Computed values

[AM05] ordered K0.5Na0.5Li3PbO4 (P1, no. 1) (remark: doubtful: it includes the strain energy of another functional's geometry): energy of mixing ΔE_mix (reference states: KLi3PbO4 and NaLi3PbO4, both in space group P-1) = 5.994 meV/atom